Crystal & System & Functional & Remark & Result \\
\hline
bare TiSi$_{2}$ (001) substrate (C54 phase) & C atom (bonded to H and 2 C, and to Si of the surface) of intact adsorbed RuCp2, surface concentration Γ = 0.64 nm⁻² & RPBE ΔSCF on r2SCAN+rVV10 geometries & its lab check passed, but had no case like this; the thin slab distorts; the surface is metastable, as it has a lower form; partly dissociated, with a bond stretched by over 18%; a bond of the surface opens & E$_{B}$(C 1s) (E$_{F}$ = 0, calibrated to one experimental line) 284.20 eV \\
amorphous Ta2O5 with 4.7 OH per nm² & C atom (in C4H12N2Ti; bonded to 3 H and N; one of 4 alike) of the adsorbed product of the step O-H* + O-Ti(NMe2)3* → (O)2Ti(NMe2)2* + HNMe2 (earlier: Ti(NMe2)4 binds at O-H and loses NMe2 as HNMe2), coverage 0.79 per nm² & HSE06 ΔSCF on r2SCAN+rVV10 geometries & its lab check passed, but had no case like this; one small patch, and a learned potential made the glass; the surface is metastable, as it has a lower form; the product may have lower forms & C 1s binding energy (referenced to the vacuum level of the adsorbate-free surface, calibrated to one measured line) 290.01 eV \\
am-Al$_{2}$O$_{3}$ with a surface F concentration of 7.2 at./nm² & C atom (bonded to 2 F and C; C-F 1.30 Å, C-C 1.33 Å) of intact adsorbed hexafluorobutadiene, surface concentration Γ = 0.90 nm⁻² & HSE06 ΔSCF on r2SCAN+rVV10 geometries & its lab check passed, but had no case like this; one small patch, and a learned potential made the glass; the surface is metastable, as it has a lower form & C 1s binding energy (referenced to the vacuum level of the adsorbate-free surface, calibrated to one measured line) 297.07 eV \\
SiO$_{2}$(101) (α-cristobalite, single SiOH: 4.9 nm⁻²) & C atom (in C8H17FeN2; bonded to H, N and 2 C; one of 2 alike) of the adsorbed product of the step O-H* + Fe(iPr-amd)2 → O-Fe(iPr-amd)* + HiPr-amd (iPr-amd = N,N'-diisopropylacetamidinato), surface concentration Γ = 0.61 nm⁻² & HSE06 ΔSCF on r2SCAN+rVV10 geometries & its lab check passed, but had no case like this; the product may have lower forms; less sure, as electrons probably drifted into a level that the hole pulls down & C 1s binding energy (referenced to the vacuum level of the adsorbate-free surface, calibrated to one measured line) 290.95 eV \\
bare monoclinic ZrO2(-111) & C atom (bonded to O and W; one of 5 alike) of intact adsorbed W(CO)6, coverage 0.75 per nm² & PBEsol ΔSCF on r2SCAN+rVV10 geometries & its lab check passed, but had no case like this & C 1s binding energy (referenced to the vacuum level of the adsorbate-free surface, calibrated to one measured line) 291.42 eV \\
bare monoclinic HfO2(001) & C atom (bonded to 3 C, and to Hf of the surface) of intact adsorbed Ru(EtCp)2, coverage 0.95 per nm² & HSE06 ΔSCF on r2SCAN+rVV10 geometries & its lab check passed, but had no case like this; the surface is metastable, as it has a lower form; partly dissociated, with a bond stretched by over 18%; a bond of the surface opens; less sure, as electrons probably drifted into a level that the hole pulls down & C 1s binding energy (referenced to the vacuum level of the adsorbate-free surface, calibrated to one measured line) 289.96 eV \\
Si(100)-(2×1) with one NH$_{2}$ and one H coadsorbed on each dimer in a non-alternating arrangement along the row & C atom (bonded to 3 H and C; one of 3 alike) of intact adsorbed AlEt3, surface concentration Γ = 0.85 nm⁻² & HSE06 ΔSCF on r2SCAN+rVV10 geometries & its lab check passed, but had no case like this & C 1s binding energy (referenced to the vacuum level of the adsorbate-free surface, calibrated to one measured line) 288.53 eV \\
W(110)-(2×1) with 0.5 ML of O in threefold hollow sites & C atom (in C6H18N3Ti; bonded to 3 H and N; one of 6 alike) of the adsorbed product of the step Ti(NMe2)4 → Ti(NMe2)3* + NMe2*, surface concentration Γ = 0.88 nm⁻² & PBEsol ΔSCF on r2SCAN+rVV10 geometries & its lab check passed, but had no case like this; the product may have lower forms & E$_{B}$(C 1s) (E$_{F}$ = 0, calibrated to one experimental line) 285.14 eV \\
clean 4H-SiC(11$\bar{2}$0) surface & surface C atom (bonded to 3 Si, and to Si of the adsorbate; 0.1 Å above the adsorbate-free surface's top heavy atom) beside reacted SiMe3Cl (split into C2H6ClSi (on C and Si) and CH3 (on Si)), surface concentration Γ = 0.93 nm⁻² & PBEsol ΔSCF on r2SCAN+rVV10 geometries & its lab check passed, but had no case like this; other products may be lower & C 1s binding energy (referenced to the vacuum level of the adsorbate-free surface, calibrated to one measured line) 288.88 eV; carbon 1s core-electron binding energy shift (ΔCEBE) from the same level in the substrate 0.78 eV \\
bare Ru(0001) surface & C atom (bonded to 3 H and B, and to Ru of the surface; one of 3 alike) of intact adsorbed BMe3, surface concentration Γ = 0.99 nm⁻² & RPBE ΔSCF on r2SCAN+rVV10 geometries & its lab check passed, but had no case like this & E$_{B}$(C 1s) (E$_{F}$ = 0, calibrated to one experimental line) 283.71 eV \\
bare Rh(111) surface & C atom (bonded to 3 H and Pt; one of 2 alike) of intact adsorbed Pt(MeCp)Me3, surface concentration Γ = 1.01 nm⁻² & r2SCAN ΔSCF on r2SCAN+rVV10 geometries & its lab check passed, but had no case like this; partly dissociated, with a bond stretched by over 18% & E$_{B}$(C 1s) (E$_{F}$ = 0, calibrated to one experimental line) 283.17 eV \\
bare Co(0001) surface & C atom (bonded to 3 C and Pt) of intact adsorbed Pt(MeCp)Me3, surface concentration Γ = 1.19 nm⁻² & RPBE ΔSCF on r2SCAN+rVV10 geometries & its lab check passed, but had no case like this; at best metastable, as a reacted form is lower & E$_{B}$(C 1s) (E$_{F}$ = 0, calibrated to one experimental line) 285.08 eV \\
bare Cu(100) surface & C atom (in C6H5CoO; bonded to O and Co, and to 2 Cu of the surface) of the adsorbed product of the step CoCp(CO)2 → Co(C5H5)(CO)* + CO*, surface concentration Γ = 0.99 nm⁻² & RPBE ΔSCF on r2SCAN+rVV10 geometries & its lab check passed, but had no case like this; the product may have lower forms & E$_{B}$(C 1s) (E$_{F}$ = 0, calibrated to one experimental line) 285.54 eV \\
Ge(100)-(2×1), with one OH and one H on each dimer, and every OH on the same side of the row & C atom (in C2H6Al; bonded to 3 H and Al; one of 2 alike) of the adsorbed product of the step O-H* + AlMe3 → O-AlMe2* + CH4, coverage 0.78 per nm² & HSE06 ΔSCF on r2SCAN+rVV10 geometries & its lab check passed, but had no case like this; the product may have lower forms & C 1s binding energy (referenced to the vacuum level of the adsorbate-free surface, calibrated to one measured line) 287.76 eV \\
bare Ta(110) surface & C atom (bonded to 3 H and Si; one of 5 alike) of intact adsorbed SiMe3(NHSiMe3), surface concentration Γ = 0.81 nm⁻² & r2SCAN ΔSCF on r2SCAN+rVV10 geometries & its lab check passed, but had no case like this; the hole is probably overscreened in this small cell; a charge-transfer final state, so the main line may lie higher & E$_{B}$(C 1s) (E$_{F}$ = 0, calibrated to one experimental line) 285.16 eV \\
Ir(111) with a quarter monolayer of O adsorbed at fcc hollows in a (2×2) pattern & C atom (bonded to H and 2 C; one of 2 alike) of intact adsorbed (1,3-cyclohexadiene)(methylcyclopentadienyl)iridium, surface concentration Γ = 0.98 nm⁻² & PBEsol ΔSCF on r2SCAN+rVV10 geometries & its lab check passed, but had no case like this; partly dissociated, with a bond stretched by over 18%; a bond of the surface opens & E$_{B}$(C 1s) (E$_{F}$ = 0, calibrated to one experimental line) 283.29 eV \\
clean AlN(10$\bar{1}$0) surface & C atom (bonded to 2 H, C and Ga, and to Al of the surface) of intact adsorbed GaEt3, surface concentration Γ = 1.08 nm⁻² & HSE06 ΔSCF on r2SCAN+rVV10 geometries & its lab check passed, but had no case like this; at best metastable, as a reacted form is lower & C 1s binding energy (referenced to the vacuum level of the adsorbate-free surface, calibrated to one measured line) 289.05 eV \\
pristine wurtzite ZnO(10$\bar{1}$0) & C atom (in C9H21O3Ti; bonded to 3 H and C; C-C 1.51 Å; one of 4 alike) of the adsorbed product of the step Ti(OiPr)4 → Ti(OiPr)3* + OiPr*, surface concentration Γ = 0.75 nm⁻² & HSE06 ΔSCF on r2SCAN+rVV10 geometries & its lab check passed, but had no case like this; the product may have lower forms & C 1s binding energy (referenced to the vacuum level of the adsorbate-free surface, calibrated to one measured line) 289.98 eV \\
bare β-Si$_{3}$N$_{4}$ (0001) surface & C atom (bonded to 3 H and Si; one of 3 alike) of intact adsorbed SiMe4, surface concentration Γ = 0.67 nm⁻² & HSE06 ΔSCF on r2SCAN+rVV10 geometries & its lab check passed, but had no case like this; the surface is metastable, as it has a lower form; at best metastable, as a reacted form is lower & C 1s binding energy (referenced to the vacuum level of the adsorbate-free surface, calibrated to one measured line) 290.21 eV \\
(010)-oriented β-Ga$_{2}$O$_{3}$ with a hydroxylated surface (terminal OH: 5.8 × 10¹⁴ cm⁻², bridging OH: 5.8 × 10¹⁴ cm⁻²) & C atom (in C4H10Ga; bonded to 2 H, C and Ga; C-C 1.53 Å, C-Ga 1.99 Å) of the adsorbed product of the step O-H* + GaEt3 → O-GaEt2* + C2H6, surface concentration Γ = 0.73 nm⁻² & PBEsol ΔSCF on r2SCAN+rVV10 geometries & its lab check passed, but had no case like this; the product may have lower forms & C 1s binding energy (referenced to the vacuum level of the adsorbate-free surface, calibrated to one measured line) 289.09 eV \\
hydroxylated bixbyite In2O3(111), with 3.4 bridging OH per nm² & C atom (in C2H6GaO; bonded to 3 H and C) of the adsorbed product of the step O-GaEt2* + H2O → O-GaEt(OH)* + C2H6 (earlier: GaEt3 binds at O-H and loses Et as C2H6), coverage 0.56 per nm² & r2SCAN ΔSCF on r2SCAN+rVV10 geometries & its lab check passed, but had no case like this; the product may have lower forms & C 1s binding energy (referenced to the vacuum level of the adsorbate-free surface, calibrated to one measured line) 289.00 eV \\
Si$_{0.5}$Ge$_{0.5}$(100) with every Si–Ge dimer saturated by OH (on Si) and H (on Ge), adjacent dimers in a row oppositely oriented & C atom (in C4H10Al; bonded to 3 H and C; one of 2 alike) of reacted AlEt3 (split into C4H11AlO (with OH from the slab, with no bond to the surface) and C2H5 (on Si)), surface concentration Γ = 0.82 nm⁻² & r2SCAN ΔSCF on r2SCAN+rVV10 geometries & its lab check passed, but had no case like this; one random arrangement of the alloy; other products may be lower & C 1s binding energy (referenced to the vacuum level of the adsorbate-free surface, calibrated to one measured line) 289.37 eV \\
bare Pd(111) surface & C atom (in C3H9Si; bonded to 3 H and Si; one of 3 alike) of reacted SiHMe3 (split into C3H9Si (on Pd) and H (on Pd)), surface concentration Γ = 0.95 nm⁻² & PBEsol ΔSCF on r2SCAN+rVV10 geometries & its lab check passed, but had no case like this; other products may be lower & E$_{B}$(C 1s) (E$_{F}$ = 0, calibrated to one experimental line) 283.13 eV \\
bare θ-TaN(0001), ending in Ta & C atom (in C5HF6O2; bonded to 3 F and C; one of 2 alike) of reacted hexafluoroacetylacetone (enol) (split into C5HF6O2 (on Ta) and H (on Ta)), coverage 1.12 per nm² & PBEsol ΔSCF on r2SCAN+rVV10 geometries & its lab check passed, but had no case like this; the surface is metastable, as it has a lower form; other products may be lower & E$_{B}$(C 1s) (E$_{F}$ = 0, calibrated to one experimental line) 291.29 eV \\